When MoSSe [#186] (+0.75% biaxial strain in the (0001) plane) is calculated with PBE+D3(BJ), the εzz (z normal to the (0001) plane) is -0.275 %.
When In2PAs [#31] (+0.5% uniaxial strain along [100]) is calculated with GFN1-xTB (tight binding), the total energy per atom referenced to zero strain is 0.118 meV/atom and the tension-positive uniaxial stress is 0.272 GPa.
When Ga2CuAgSe4 [#82] (-2% biaxial strain in the (001) plane) is calculated with DFT (PBE), the εzz (z normal to the (001) plane) is 2.489 %.
We ran MACE-MPA-0+D3(BJ) (machine-learned potential) on Ga2TeSe [#156] (+1.6% uniaxial strain along [11-20], other dimensions held) and found that its total energy per atom referenced to zero strain is 1.531 meV/atom and its tension-positive uniaxial stress is 1.127 GPa.
We ran DFT (PBE) on VNbTiN3 [#187] (P-6m2 order with 0% unlike pairs) and found that its ΔHf is -1.21 eV/atom.
We ran PET-OMat-S (machine-learned potential) on Bi4In3Ag5 [#25] (remark: without LO-TO splitting) and found that its top zone-centre optical mode is 124 1/cm.
We ran PW91 on NbTaC2 [#164] (on the lattice of TaNbN2) and found that its electronic density of states near the Fermi level (within about 0.2 eV) is 0.230 states/eV per atom.
We ran DFT (PBEsol) on Al4GaP5 [#44] and found that its incompressibility is 86 GPa.
When In2Sb2SeTe5 [#160] is calculated with SevenNet-0+D3(BJ) (machine-learned potential), the elastic stiffness c44 is 6.52 GPa, the Poisson's ratio (Voigt–Reuss–Hill average) is 0.416, the aggregate compressional wave velocity VP is 2.746 km/s, the polycrystalline shear wave velocity is 1.041 km/s and the ΘD (elastic) is 113.4 K.
We ran DFT (PBEsol) on TaHfCN [#156] (P3m1 order with 62% unlike pairs) and found that its ΔHf is -0.86 eV/atom.
When NaLiFe2F6 [Amm2] (spins ferromagnetic) is calculated with DFT (PBEsol), the calculated energy gap is 0.00 eV.
When GeSnSbCl [#38] is calculated with AM05, the electronic density of states near the Fermi level (within about 0.2 eV) is 0.456 states/eV per atom and the mean carrier speed at the Fermi energy is 6.306 10⁵ m/s.
We ran DFT-LDA on Sn2SSe3 [P-3m1] (P-3m1 order with 12% unlike pairs) (remark: doubtful: it includes the strain energy of another functional's geometry) and found that its ΔHf is -0.37 eV/atom.
We ran WC on NiAs-type PtSb [P63/mmc] and found that its electronic density of states near the Fermi level (within about 0.2 eV) is 0.479 states/eV per atom.
When Mo2NbTaC2 [#156] (P3m1 order with 40% unlike pairs) is calculated with DFT-LDA, the electronic density of states near the Fermi level (within about 0.4 eV) is 0.368 states/eV per atom.
When ZnS [#186] (+3.38% shear strain between [1-100] and [0001]) is calculated with DFT (PBE), the mean nearest-neighbor separation is 2.350 Å, the shortest S–neighbor distance in the first coordination shell is 2.348 Å and the maximum distance from S to its first-shell neighbors is 2.366 Å.
When Ti2ZrHfSi4 [#47] is calculated with WC, the electronic density of states near the Fermi level (within about 0.2 eV) is 0.532 states/eV per atom.
We ran SevenNet-l3i5 (machine-learned potential) on BaSr2O3 [P-3m1] and found that its lowest optical-branch frequency at the BZ center (negative for an imaginary mode) is 65.19 1/cm.
We ran DFT (PBEsol) on Ni2CoRuSi8 [#160] (at 6 GPa) and found that its lattice constant a is 3.763 Å, its cell parameter along the c axis is 37.73 Å, its mass per unit volume is 5.407 g/cm^3, its mean nearest-neighbor separation is 2.288 Å, its shortest Ru–neighbor distance in the first coordination shell is 2.354 Å and its maximum distance from Ru to its first-shell neighbors is 2.480 Å.
We ran DFT (PBEsol) on TiHfO2S2 [#65] (at 12 GPa) and found that its maximum distance from O to its first-shell neighbors is 2.059 Å and its ΔV/V0 is -6.689 %.
When Sn4Ge3Si3 [#44] is calculated with revTPSS (remark: doubtful: it includes the strain energy of another functional's geometry), the ΔHf is 0.12 eV/atom.
When VHfN2 [#187] is calculated with PET-OMat-S (machine-learned potential), the ΔHf is -1.23 eV/atom.
We ran DFT-LDA on SnSi5 [P21/m] (+2% biaxial strain in the (001) plane) and found that its total energy per atom referenced to zero strain is 9.384 meV/atom and its average of the two in-plane principal stresses (tension taken as positive) is 3.420 GPa.
We ran PET-OMat-S (machine-learned potential) on Al2CuCo [#160] and found that its elastic stiffness c44 is 57.20 GPa, its Poisson's ratio (Voigt–Reuss–Hill average) is 0.312, its aggregate compressional wave velocity VP is 5.744 km/s, its polycrystalline shear wave velocity is 3.002 km/s and its ΘD (elastic) is 421.5 K.